Computed values

Calculations on ZnSe(110) (F-43m) with a Hf5Ge3(10-10) (P6_3/mcm) overlayer with r2SCAN+rVV10 (remark: this method failed a lab check: work of separation) yield a W_sep of 2.22 J/m2.
Calculations on LaSb(100) (Fm-3m) with a TaS2(0001) (P6_3/mmc) overlayer with r2SCAN+rVV10 yield a W_sep of 0.897 J/m2, a closest atomic contact across the interface of 2.56 Å and a contact potential difference (CPD) of 2.27 eV.
Calculations on Ti(0001) on BaO-ended BaZrO3(001) (cubic perovskite structure) with r2SCAN+rVV10 (remark: this method failed a lab check: a work of adhesion's change between two substrates) yield a W_sep of 1.44 J/m2, an adhesion energy W_ad (capped at twice the metal's surface energy) of 1.44 J/m2 and a Young's contact angle of 114 degrees.
Calculations on P-3m1 ZrTe2(0001) on I4/mmm SnF4(001) with r2SCAN+rVV10 (remark: this method failed a lab check: work of separation) yield a W_sep of 0.217 J/m2.